First-principles data

With MVS, we obtain for monoclinic KOsOCl4 (space group C2/m) a calculated band gap of 0.0 eV.

Calculations on monoclinic Au3Ag4In2 (space group C2/m) with SevenNet-l3i5 (machine-learned potential) yield a volume of 19 Å³/atom.

With MACE-MPA-0 (machine-learned potential), we obtain for LaCoNiAs2 (space group P4/nmm) a volume of 17 Å³/atom.

With LDA, we obtain for hexagonal LaAgSb (space group P6_3/mmc) (in the LaCuSb lattice) a calculated band gap of 0.0 eV.

With HSE06, we obtain for Cu2HgSnSe2S2 (space group Fmm2) (+1.6% biaxial strain in the (001) plane, other dimensions held) a calculated smallest direct gap of 0.519 eV.

Calculations on tetragonal Zr3GeO8 (space group I-42m) with GLLB-SC yield a calculated smallest direct gap of 7.277 eV.

With r²SCAN, we obtain for Y4IrO3 (space group Cmmm) a formation energy of -2.3 eV/atom.

Calculations on AgNiIn2 (space group P3m1) (at 4 GPa) with PBEsol (remark: doubtful: the k-mesh, or the interpolation on it, may be too coarse) yield a density of states within about 0.2 eV of the Fermi level of 0.496 states/eV per atom and a mean Fermi velocity of 5.769 10⁵ m/s.

Calculations on Cu2ZnSnS4 (space group I-4) (-2.4% uniaxial strain along [110]) with revM06 yield a calculated band gap of 3.2 eV.

With r2SCAN+D3(BJ), we obtain for monoclinic PdTeI2 (space group P2_1/m) (+1.5% shear deformation between [100] and [010]) (remark: doubtful: this method may have relaxed the cell to another structure than the given one) a mean distance to the nearest neighbour of 2.781 Å, a shortest distance from Pd to its first shell of neighbours of 2.608 Å and a longest distance from Pd to its first shell of neighbours of 2.865 Å.

Calculations on orthorhombic Lu2S2Te (space group Immm) with TPSSh yield a calculated smallest direct gap of 2.819 eV.

With PET-OMat-S (machine-learned potential), we obtain for RhCuAl2 (space group P4/mmm) a formation energy of -0.6 eV/atom.